First-principles data

Compound; Symmetry; Functional; Result
tetragonal Ag3Hg2In3Te8; P-4, No. 81; r2SCAN; "G 14 GPa; modulus of elasticity in tension 38 GPa"
spinel CdRh2O4; -; HSE06; calculated electronic band gap 2.75 eV
monoclinic FeIn31Te16S32; Cm, No. 8; r2SCAN+rVV10; "crystallographic density D_x 4.51 g/cm3; decomposition energy ΔE_d (compound minus competing phases) 43 meV per atom; cohesive energy (E_coh) 3.42 eV per atom"
ScPtSi2; Pnma; r2SCAN; "crystallographic density D_x 7.25 g/cm3; decomposition energy ΔE_d (compound minus competing phases) 52 meV per atom; cohesive energy (E_coh) 5.66 eV per atom; electronic density of states at the Fermi level N(E_F) 0.37 per eV per atom"